With r2SCAN, we obtain for LiH2AsO4 in Pna21, #33 (remark: signs depend on the cell's orientation) a second-order non-linear optical coefficient d33 of 0.98 pm/V, a second-order non-linear optical coefficient d31 of -0.25 pm/V and a second-order non-linear optical coefficient d32 of -0.01 pm/V.

With r2SCAN, we obtain for CsB3O5 in P212121, #19 (remark: signs depend on the cell's orientation) a second-order non-linear optical coefficient d14 of -1.15 pm/V.

Calculations on GaAlAsP in R3m with r2SCAN (remark: signs depend on the cell's orientation) yield a second-order non-linear optical coefficient d33 of -35.7 pm/V, a second-order non-linear optical coefficient d22 of 35.0 pm/V and a second-order non-linear optical coefficient d31 of 26.5 pm/V.

With r2SCAN, we obtain for ZnMg2SeS2 in Cmc21, #36 (remark: signs depend on the cell's orientation) a second-order non-linear optical coefficient d33 of 3.54 pm/V, a second-order non-linear optical coefficient d32 of -2.17 pm/V and a second-order non-linear optical coefficient d31 of -1.82 pm/V.

With r2SCAN, we obtain for KSr4B3O9 in Ama2, #40 (remark: signs depend on the cell's orientation) a second-order non-linear optical coefficient d32 of -0.76 pm/V, a second-order non-linear optical coefficient d31 of 0.25 pm/V and a second-order non-linear optical coefficient d33 of 0.21 pm/V.

Calculations on TiZnAs2O6 in Cm, #8 with r2SCAN (remark: signs depend on the cell's orientation) yield a second-order non-linear optical coefficient d33 of 9.38 pm/V, a second-order non-linear optical coefficient d12 of 5.84 pm/V, a second-order non-linear optical coefficient d11 of -4.65 pm/V, a second-order non-linear optical coefficient d31 of 1.43 pm/V, a second-order non-linear optical coefficient d32 of -0.51 pm/V and a second-order non-linear optical coefficient d13 of -0.01 pm/V.

Calculations on HfCaGe2O7 in C2, #5 with r2SCAN (remark: signs depend on the cell's orientation) yield a second-order non-linear optical coefficient d16 of -0.71 pm/V, a second-order non-linear optical coefficient d23 of 0.69 pm/V, a second-order non-linear optical coefficient d14 of -0.58 pm/V and a second-order non-linear optical coefficient d22 of -0.17 pm/V.

Calculations on NbSeO5 in P1 with r2SCAN (remark: signs depend on the cell's orientation) yield a second-order non-linear optical coefficient d16 of -2.13 pm/V, a second-order non-linear optical coefficient d14 of -1.34 pm/V, a second-order non-linear optical coefficient d12 of -0.86 pm/V and a second-order non-linear optical coefficient d31 of -0.03 pm/V.

Calculations on ZnS in P3m1, #156 with r2SCAN (remark: signs depend on the cell's orientation) yield a second-order non-linear optical coefficient d33 of 11.4 pm/V, a second-order non-linear optical coefficient d22 of -6.07 pm/V and a second-order non-linear optical coefficient d31 of -5.36 pm/V.

Calculations on ZnCu2SiTe2S2 in C2, #5 with r2SCAN (remark: signs depend on the cell's orientation) yield a second-order non-linear optical coefficient d23 of -33.9 pm/V, a second-order non-linear optical coefficient d14 of -33.4 pm/V, a second-order non-linear optical coefficient d22 of -18.7 pm/V and a second-order non-linear optical coefficient d16 of 8.16 pm/V.

With r2SCAN, we obtain for ordered W0.5Mo0.5Te2 in Cmm2, #35 (remark: signs depend on the cell's orientation) a second-order non-linear optical coefficient d33 of -7.39 pm/V, a second-order non-linear optical coefficient d32 of -6.70 pm/V and a second-order non-linear optical coefficient d31 of 6.20 pm/V.

With r2SCAN, we obtain for Ga2AlAsSe3 in Cm (remark: signs depend on the cell's orientation) a second-order non-linear optical coefficient d32 of -31.7 pm/V, a second-order non-linear optical coefficient d11 of 26.1 pm/V, a second-order non-linear optical coefficient d13 of -24.4 pm/V, a second-order non-linear optical coefficient d33 of 16.0 pm/V, a second-order non-linear optical coefficient d31 of 12.4 pm/V and a second-order non-linear optical coefficient d12 of -8.83 pm/V.

Calculations on MgCa2Sb2 in Cmc21, #36 with r2SCAN (remark: signs depend on the cell's orientation) yield a second-order non-linear optical coefficient d32 of -15.5 pm/V, a second-order non-linear optical coefficient d31 of 15.3 pm/V and a second-order non-linear optical coefficient d33 of -6.23 pm/V.

With r2SCAN, we obtain for AlCo2Nb2Sb in I-42d, #122 (remark: signs depend on the cell's orientation) a second-order non-linear optical coefficient d14 of -128 pm/V.

Calculations on Ga3LaSrO7 in Cmm2, #35 with r2SCAN (remark: signs depend on the cell's orientation) yield a second-order non-linear optical coefficient d32 of 0.18 pm/V, a second-order non-linear optical coefficient d31 of -0.05 pm/V and a second-order non-linear optical coefficient d33 of -0.02 pm/V.

With r2SCAN, we obtain for Sr5B3O9Br in C2221, #20 (remark: signs depend on the cell's orientation) a second-order non-linear optical coefficient d14 of 0.64 pm/V.

With r2SCAN, we obtain for LaTeF in P-6m2, #187 (remark: signs depend on the cell's orientation) a second-order non-linear optical coefficient d22 of 57.1 pm/V.

Calculations on InCuSiTe4 in I-4, #82 with r2SCAN (remark: signs depend on the cell's orientation) yield a second-order non-linear optical coefficient d14 of 93.3 pm/V and a second-order non-linear optical coefficient d31 of 60.3 pm/V.

Calculations on Cu2Y2O2SeS in P4mm, #99 with r2SCAN (remark: signs depend on the cell's orientation) yield a second-order non-linear optical coefficient d33 of -1.19 pm/V and a second-order non-linear optical coefficient d31 of -0.68 pm/V.

With r2SCAN, we obtain for Be2PN3 in Cmc21, #36 (remark: signs depend on the cell's orientation) a second-order non-linear optical coefficient d31 of -2.01 pm/V, a second-order non-linear optical coefficient d32 of -1.62 pm/V and a second-order non-linear optical coefficient d33 of 1.29 pm/V.

With r2SCAN, we obtain for CdZn4O5 in I-4m2 (remark: signs depend on the cell's orientation) a second-order non-linear optical coefficient d31 of 44.8 pm/V.

With r2SCAN, we obtain for Zr3La4O12 in P1, #1 (remark: signs depend on the cell's orientation) a second-order non-linear optical coefficient d11 of -1.52 pm/V, a second-order non-linear optical coefficient d31 of 0.62 pm/V, a second-order non-linear optical coefficient d33 of -0.55 pm/V, a second-order non-linear optical coefficient d12 of -0.53 pm/V, a second-order non-linear optical coefficient d22 of 0.42 pm/V and a second-order non-linear optical coefficient d16 of -0.39 pm/V.

Calculations on TiGaSbO6 in P42nm, #102 with r2SCAN (remark: signs depend on the cell's orientation) yield a second-order non-linear optical coefficient d33 of 2.79 pm/V and a second-order non-linear optical coefficient d31 of -0.42 pm/V.

Calculations on HfSeS in P3m1, #156 with r2SCAN (remark: signs depend on the cell's orientation) yield a second-order non-linear optical coefficient d22 of 53.7 pm/V, a second-order non-linear optical coefficient d31 of 14.9 pm/V and a second-order non-linear optical coefficient d33 of -10.2 pm/V.